Computed values

O-vacancy defect in a-InGaZnO4 cooled at 270 K ps⁻¹, model 1 (168 atoms/cell) / r²SCAN (remark: a learned potential made the glass; not checked against measurements) / mean energy over all O sites, relative to the most stable form found (charge +2, each only locally relaxed): 1.55 eV / standard deviation of the energy over all O sites (charge +2, each only locally relaxed): 0.65 eV